First-principles data

PET-MAD-S 1.6 (machine-learned potential) gives AsNb₂P₃Ta₂ in C2 ([010] axis strained uniaxially by -3%) a cell volume per atom of 16 Å3/atom. PBEsol predicts that Al₂IrTa in I4̄m2 ([110] axis strained uniaxially by +2.4%) has a cell volume per atom of 15 Å3/atom.